{"formula": "CdAlSbTe", "sg": "Pmn2₁", "xc": "r²SCAN+rVV10", "cell volume per atom [Å³ per atom]": 31.6}
{"formula": "trirutile iron tellurate", "xc": "HSE06", "calculated direct gap E_g^dir [eV]": 3.35}
{"formula": "Ti₈C₂N₅(1 0 0) slab", "sg": "P4₁2₁2", "xc": "r²SCAN", "γ_surf [J m⁻²]": 1.77}
{"formula": "Na₂In₂Te₃(1 0 -1) slab", "sg": "C2/m", "xc": "r²SCAN", "γ_surf [J m⁻²]": 0.27}
{"formula": "Ir₂PtIn₂S₂", "sg": "C2/m", "xc": "HSE06", "D_calc [g/cm3]": 11.34, "energy above the convex hull of competing phases [meV/atom]": 32}
{"formula": "Gd₃NTe₃(0 1 0) slab", "sg": "P2₁/c", "xc": "r²SCAN+rVV10", "γ_surf [J m⁻²]": 0.77}
{"formula": "Ir₅Cu₃Ga₁₂", "sg": "P3m1", "case": "NSP calculation", "xc": "r²SCAN", "D_calc [g/cm3]": 10.59, "cohesive energy (E_coh) [eV/atom]": 4.43, "electronic density of states at the Fermi level N(E_F) [per eV per atom]": 0.257}
{"formula": "TlGd₄Al₃Ta₂O₁₆", "sg": "P2₁/c", "xc": "r²SCAN+rVV10", "remark": "the magnetic order is undecided", "magnetic moment per atom [μB per atom]": 0.00}
{"formula": "BaSc₅Ru₄", "sg": "P4/nmm", "xc": "PBEsol", "cell volume per atom [Å³ per atom]": 22.3}
{"formula": "cubic Ag2O", "sg": "Pn-3m", "xc": "HSE06", "calculated energy gap [eV]": 1.14, "lab value": "band gap = 1.2 eV (approximate value)"}
{"formula": "VCu", "sg": "P4/nmm", "xc": "r²SCAN", "formation energy [eV/atom]": 0.07}
{"formula": "AcNbO4", "sg": "P2/c", "xc": "PBEsol", "mean surface energy of the equilibrium morphology [J m⁻²]": 0.69, "fraction of the Wulff shape covered by the predominant {hkl} family [%]": 42, "Wulff shape flatness": 1.08, "Wulff shape elongation": 1.56, "sphericity of the equilibrium crystal shape": 0.87, "formation energy E_f of 5 nm NPs [eV/atom]": -3.097}